1. W_Te defect in a free-standing 2H-MoTe2 monolayer: HSE (remark: such values missed their lab check) transition level above valence band (+2/+1) -0.26 eV, transition level below conduction band (+2/+1) 1.83 eV, transition level relative to the vacuum level (+2/+1) -5.48 eV, transition level above valence band (+1/0) 0.34 eV, transition level below conduction band (+1/0) 1.23 eV, transition level relative to the vacuum level (+1/0) -4.87 eV
2. sapphire (aluminum(III) oxide), O monovacancy paired with a Ca substitutional on Al (VO–CaAl), lowest formation energy configuration for each q: DD-r2SCAN (remark: not checked against measurements) transition level above valence band (0/-1) 6.21 eV, pressure coefficient of the transition level's height above the valence band (0/-1) 5 meV/GPa, pressure coefficient of the transition level's depth below the conduction band (0/-1) 45 meV/GPa
3. an adatom of Fe on free-standing monolayer 2H-MoSe2: rev-vdW-DF2 (remark: the same atoms are lower as another defect; such values missed their lab check) transition level above valence band (0/-1) 1.91 eV, transition level below conduction band (0/-1) -0.42 eV, transition level relative to the vacuum level (0/-1) -3.62 eV
4. cuprite (red copper oxide), N substitutional on O (NO), total magnetic moment 2 μB for q = +1 and 1 μB for q = 0: HSE transition level above valence band (+1/0) 0.01 eV, transition level below conduction band (+1/0) 2.02 eV
5. Pb2ZrTiO6 (lead zirconate titanate 50/50) in #160, Cr interstitial defect (Cr_i): DD-RSH-CAM (remark: a lower state may be missing; less sure for a partly filled d or f shell; a charge may not be stable; an unsure finite-size correction; this method missed its lab check) transition level above valence band (+6/+4) 0.17 eV
6. adatom of Ni on the S face of free-standing Janus 2H-WSSe monolayer: dielectric-dependent range-separated hybrid r2SCAN (remark: such values missed their lab check) transition level above valence band (+1/0) 0.68 eV, transition level below conduction band (+1/0) 2.08 eV, transition level relative to the vacuum level (+1/0) -5.44 eV
7. ordered Hf0.5Zr0.5O2 in #2, Ta interstitial defect (Ta_i), atomically ordered alloy: HSE (remark: a lower state may be missing; spin-orbit coupling matters here, and is left out; less sure for a partly filled d or f shell; the host's gap may be too narrow; this method missed its lab check) transition level above valence band (+1/0) 4.57 eV, transition level below conduction band (+1/0) 0.87 eV, transition level above valence band (0/-1) 4.85 eV, transition level below conduction band (0/-1) 0.60 eV
8. cubic diamond (carbon), H interstitial defect paired with As on a lattice site (H_i–As_C), total magnetic moment 0 μB for q = +2 and 1 μB for q = +1: HISS (remark: the pair isn't bound at some charges; this method missed its lab check) transition level above valence band (+2/+1) 0.92 eV, transition level below conduction band (+2/+1) 5.10 eV
9. ordered Sc0.125Al0.875N in #8, Au substitutional on Al (AuAl), ordered alloy, Wyckoff position 2a, coordinated by 4 N at an average distance of 1.91 Å: G₀W₀@r2SCAN + r2SCAN relaxation energies (remark: spin-orbit coupling matters here, and is left out; less sure for a partly filled d or f shell; the host's gap may be too narrow; not converged with the cell's size; not checked against measurements) transition level above valence band (-1/-2) 2.78 eV
10. MgO in Fm-3m, Al on Mg's site next to F on O's site, in its lowest form at each charge: DD-r2SCAN (remark: the pair may not be bound; not checked against measurements) transition level above valence band (+2/0) 7.34 eV, pressure coefficient of the transition level's height above the valence band (+2/0) 28 meV/GPa, pressure coefficient of the transition level's depth below the conduction band (+2/0) 37 meV/GPa
11. monoclinic hafnium(IV) oxide, Li interstitial defect paired with a La substitutional on Hf (Li_i–La_Hf), lowest formation energy configuration for each q: r²SCAN (remark: not checked against measurements) transition level above valence band (+1/0) 0.04 eV, pressure coefficient of the transition level's height above the valence band (+1/0) -5 meV/GPa, pressure coefficient of the transition level's depth below the conduction band (+1/0) 10 meV/GPa
12. diamond cubic elemental silicon in #227, C interstitial defect paired with Sb on a lattice site (C_i–Sb_Si), total magnetic moment 0 μB for q = +1 and 1 μB for q = 0: HSE transition level above valence band (+1/0) 0.67 eV, transition level below conduction band (+1/0) 0.48 eV
13. Al7BN8 in #8, Gd substitutional on Al (GdAl), chemically ordered alloy, 4b site, 4 N neighbors, mean bond length 1.90 Å: r2SCAN with HSE06 band edges (remark: a charge may not be stable; the carriers may be the host's own; the host's gap may be too narrow; 4f levels left out) transition level above valence band (-1/-2) 4.86 eV, transition level below conduction band (-1/-2) 0.23 eV
14. ZrSiO4 (zirconium(IV) silicate) in #141, Na substitutional on Zr (NaZr): DD-RSH-CAM (remark: a charge may not be stable) transition level above valence band (+3/+2) 1.24 eV, transition level below conduction band (+3/+2) 6.75 eV, transition level above valence band (+2/+1) 1.26 eV, transition level below conduction band (+2/+1) 6.74 eV
15. vacancy of Pt beside an adatom of H in free-standing monolayer 1T-PtSe2: r2SCAN+rVV10 (remark: depends on the cell's size; an unsure charge correction; such values missed their lab check) transition level above valence band (+2/+1) -0.75 eV, transition level below conduction band (+2/+1) 2.32 eV, transition level relative to the vacuum level (+2/+1) -6.70 eV
16. isolated Pt adatom on an unsupported 1T-HfSe2 monolayer: r2SCAN+rVV10+SOC (remark: depends on the cell's size; such values missed their lab check) transition level above valence band (+2/+1) -0.42 eV, transition level below conduction band (+2/+1) 1.20 eV, transition level relative to the vacuum level (+2/+1) -6.13 eV, transition level above valence band (+1/0) -0.61 eV, transition level below conduction band (+1/0) 1.39 eV, transition level relative to the vacuum level (+1/0) -6.33 eV
17. ordered In0.5Al0.5P in #115, W interstitial defect (W_i): DD-RSH-CAM (remark: a lower state may be missing; spin-orbit coupling matters here, and is left out; less sure for a partly filled d or f shell; a charge may not be stable; this method missed its lab check) transition level above valence band (+3/+2) 0.26 eV, transition level below conduction band (+3/+2) 2.12 eV
18. nickel atom replacing molybdenum next to a missing sulfur atom in a free-standing 2H-MoS2 monolayer: rev-vdW-DF2 (remark: such values missed their lab check) transition level above valence band (+1/0) 0.16 eV, transition level below conduction band (+1/0) 1.57 eV, transition level relative to the vacuum level (+1/0) -6.00 eV, transition level above valence band (0/-1) 1.38 eV, transition level below conduction band (0/-1) 0.35 eV, transition level relative to the vacuum level (0/-1) -4.78 eV
19. wurtzite aluminium nitride, C substitutional on N paired with a C substitutional on N (CN–CN), lowest formation energy configuration for each q: DD-r2SCAN (remark: not checked against measurements) transition level above valence band (0/-1) 2.22 eV, pressure coefficient of the transition level's height above the valence band (0/-1) 15 meV/GPa, pressure coefficient of the transition level's depth below the conduction band (0/-1) 29 meV/GPa
20. bixbyite In2O3 in Ia-3, Mg on In's site next to Zn on In's site, in its lowest form at each charge: r²SCAN (remark: the pair may not be bound; its two charges lie on unlike sites or axes; not checked against measurements) transition level above valence band (0/-2) 0.92 eV, pressure coefficient of the transition level's height above the valence band (0/-2) 3 meV/GPa, pressure coefficient of the transition level's depth below the conduction band (0/-2) 31 meV/GPa
21. α-quartz silicon(IV) oxide, Ga substitutional on Si paired with a C substitutional on O (GaSi–CO), lowest formation energy configuration for each q: DD-r2SCAN (remark: the pair may not be bound; not checked against measurements) transition level above valence band (-1/-2) 8.00 eV
22. cubic Sc2O3 in Ia-3, interstitial N: HSE (remark: a lower state may be missing; the guest may have taken a host atom's site; the host's gap may be too narrow; this method missed its lab check) transition level above valence band (-1/-3) 3.54 eV, transition level below conduction band (-1/-3) 2.17 eV
23. 4H-carborundum, antisite Si on the C sublattice paired with a F substitutional on C (SiC–FC), lowest formation energy configuration for each q: HSE (remark: not checked against measurements) transition level above valence band (+1/0) 2.83 eV, pressure coefficient of the transition level's height above the valence band (+1/0) 12 meV/GPa, pressure coefficient of the transition level's depth below the conduction band (+1/0) -10 meV/GPa
24. monoclinic zirconium(IV) oxide, Ti substitutional on Zr (TiZr), total magnetic moment 1 μB for q = +1 and 0 μB for q = 0: DD-r2SCAN (remark: the same atoms are lower as another defect; the host itself traps this carrier about as well) transition level above valence band (+1/0) 0.85 eV, transition level below conduction band (+1/0) 5.16 eV